Calculated properties

| Compound | System | Theory | Remark | Specific surface energy (mean of both faces, relative to the equally strained crystal) [J/m2] | Energy above the unstrained bulk P21/c phase [meV per cation] |
|---|---|---|---|---|---|
| unsupported 6-cation-layer Hf₀.₅Zr₀.₅O₂ (100) slab cleaved from the centrosymmetric orthorhombic Pbcn phase | indexing basis (a, b, c) = (4.9, 5.7, 5.2) Å, interleaved Hf and Zr planes, ε∥ = -1.5% (biaxial), both faces bare | one-shot HSE06 on r2SCAN+rVV10 orbitals and geometries | not checked against measurements; it may have no barrier to the lower form; only metastable | 2.05 | 709.8 |